DFT results

* CuSnO3 (R32): SevenNet-l3i5 (machine-learned potential) (remark: without LO-TO splitting) highest Γ-point phonon frequency 573 cm^-1